Calculated properties

| Compound | Space group | System | Method | Remark | Result |
|---|---|---|---|---|---|
| TaMnMoP<sub>3</sub> | R3 | in the TaWMoP<sub>3</sub> lattice | r²SCAN | - | density of states within about 0.2 eV of the Fermi level 0.469 states/eV per atom; spin polarisation near the Fermi level 63.06 %; largest spin moment on one atom 3.208 μB |
| GeSb2Se4 | - | sheet, +1% biaxial strain in its plane | DFT-LDA | - | energy relative to the unstrained cell 1.592 meV/atom; mean in-plane stress, positive in tension 1.191 N/m |
| BaLaFeTiO6 | F-43m | - | SCAN | doubtful: the run may have ended in a false, metastable or unconverged electronic or spin state | net moment 0.2 μB per atom |
| GaAlB2N4 | P-6m2 | at 4 GPa | PBE0@PBE | - | calculated smallest direct gap 4.984 eV |
| Sn<sub>2</sub>Sb<sub>2</sub>Te<sub>5</sub> | R3m | - | r2SCAN+rVV10 | - | volume 33 Å³ per atom |
| CaSnF<sub>6</sub> | R-3 | - | GGA-PBE | - | density 3.055 g/cm³; mean distance to the nearest neighbour 2.034 Å; lattice constant a 5.886 Å; lattice constant c 14.82 Å; mean distance from the Ca site to its 6 nearest neighbours 2.274 Å |
| ordered ZnS<sub>0.5</sub>Se<sub>0.5</sub> | F-43m | - | PET-MAD-S 1.6 (machine-learned potential) | - | energy of formation -0.9 eV per atom |
| Fe<sub>2</sub>Co<sub>3</sub>Ni<sub>3</sub> | P4mm | - | GGA-PBEsol | - | net moment 1.5 μB per atom |